Computed values

At the BEEF-vdW level, La2NiSn (space group #62) shows an average volume per atom of 29 Å3/atom.
At the WC level, TiFeNi2 (space group #139) shows an average volume per atom of 11 Å3/atom.